Simulation summary

r2SCAN run on Ca3Y3ScS8 (R-3m) finished: V/N = 22.9 Å3/atom